Within CCSD(T)//ωB97X-D3(BJ), the reaction PtF2(g) + e⁻ → PtF⁻(g) + F(g) (remark: not checked against measurements) is found to have a thermodynamic threshold energy at 0 K of 2.09 eV.
A Ga atom (bonded to 4 O at 1.81 to 1.85 Å) in amorphous InGaZnO4 with a low mass density of 5.24 g cm⁻³ (defect-free, quenched sample 6) was studied in LAK on r²SCAN geometries (remark: such values missed their lab check; a learned potential made the glass), where its ⁷¹Ga quadrupolar coupling constant C_Q equals 10.7 MHz.
A Si atom (bonded to 3 O at 1.68 to 1.70 Å and 1 Hf at 2.75 Å; 1.8 Å from the defect's centre; 0.7 Å into the amorphous SiO2 from the interface) at an O vacancy (charge -1; spin moment 1 μB; 0.5 Å into the monoclinic HfO2 from the interface) in a stack of layer of (001)-oriented m-HfO2 with an amorphous SiO2 underlayer was studied in r²SCAN ΔSCF on HSE06 geometries (remark: atoms' shifts narrowly missed their lab check; one small model of the interface; the mean of any spin-split line; the frozen core made Si's shifts 12% too large in test molecules), where its silicon 2p binding energy minus its average over the interior of the amorphous SiO2 lacking the defect equals -2.68 eV.
Within LAK ΔSCF on r²SCAN geometries, a Ti atom (bonded to 6 N at 2.07 to 2.17 Å; bonded to the added N; in the electrode's outer plane) at interstitial N (2.1 Å into the monoclinic HfO2(010) from the electrode's outer plane) in a stack of metal-insulator-metal stack of monoclinic (010) HfO2 with (001) TiN electrodes (remark: atoms' shifts narrowly missed their lab check; one small model of the interface; the stack has a lower, rebuilt form; includes a wider rearrangement of the stack; atoms move off their sites) is found to have a change in the same atom's Ti 2p binding energy on introducing the defect of 0.33 eV.
the aqueous cleavage of the Ga-O bond of [Ga(OH)3-OSi(OH)3]⁻ (a cluster model of a silicate of Ga) by HF with H3O⁺ (3 further explicit waters, etchant at 1 mol/L, its parts already together, a path on which the metal first binds the new group) was studied in LC-ωPBE-D3(BJ)/SMD//B3LYP-D4 (remark: this method missed its lab check; the change with temperature is unreliable; the metal has fewer neighbors than in many solids, so may react far more easily than its film; the metal may hold too few waters; ωB97M-V's barriers on metals are below measured ones; forms with a further bridge, which can be much lower, were left out), where its log10 of the per-bond transition state theory rate in s⁻¹ at 80 °C with 1 M preformed etchant complex equals 8.8.
Interstitial Rh in 4H-SiC (P63mc) (net spin 2 μB at charge +1 and 1 μB at charge 0, in a metastable form at charge +1) was studied in r²SCAN (remark: a lower electronic state was found; such energies were too low in their lab check), where its Eem for electron capture at q = +1 (vertical, if radiative) equals 1.54 eV, its E_opt (vertical), electron photoionization to the conduction band from charge 0 equals 2.52 eV, its vertical luminescence energy for valence-band hole capture, initial defect charge 0 equals 0.08 eV and its optical ionization energy (vertical) for hole detrapping from charge +1 equals 1.06 eV.
Within transition-state theory on r²SCAN+rVV10, the reaction O-H* + HfI4 → O-HfI3* + HI at a full inhibitor layer of acetylacetone (enol) (bound by Hacac + OH* → C5H7O2* + H2O; 3.3 per nm²) on amorphous HfO2 with 6.7 OH/nm² (1.19 nm² cell, gas at 10 Pa) (remark: not checked against measurements; a surface atom is drawn up, over an unknown barrier; an unconfirmed saddle; one patch of a glass that a learned potential made; with estimated vibrations) is found to have an Arrhenius Ea of the reaction from the adsorbed state at 250 °C of 1.10 eV, a log10(A / s⁻¹) for the reaction from the adsorbed state at 250 °C of 12.5, a log10[k(250 °C)/s⁻¹] for the adsorbed precursor state reacting of 1.9, a decadic logarithm of the reverse reaction rate constant, k in s⁻¹, at 250 °C of 7.4 and a log10 of the fraction of impinging molecules that react at 250 °C of -11.6.
Within ωB97M-V//ωB97X-D3(BJ), gaseous OsOCl⁺ (triplet, cation of: chlorooxoosmium) (remark: a ground state's spin is unsure) is found to have an E_elec(S = 2) − E_elec(S = 1) of 0.48 eV.